crystal, symmetry, system, theory, result
Mg2NiN2, Fmmm, -, r2SCAN, ΔEf -0.55 eV per atom
lanthanum oxyfluoride, P4/nmm, at the lattice parameters of PrOF, MACE-MPA-0 (machine-learned potential), lowest zone-center optical phonon frequency (negative if imaginary) 89.42 cm⁻¹
YScCuIn, F-43m, -, PBEsol, bulk modulus B0 77 GPa
Zr3PtCu2Al3, P-62m, -, PBEsol, D(E) averaged from about 0.2 eV below to about 0.2 eV above EF 0.505 states/eV per atom; isotropic shear modulus μ (Hill approximation) 77.44 GPa; E_Hill 196.8 GPa; elastic tensor component C11 227.3 GPa; elastic tensor component C12 83.64 GPa; elastic tensor component C13 111.6 GPa